DFT results

formula & symmetry & method & C45 [GPa] & C46 [GPa] & C56 [GPa] \\
\hline
Ag2BaGeSe3Te & #1 & r²SCAN+rVV10 & 1.2 & 1.2 & -4.5 \\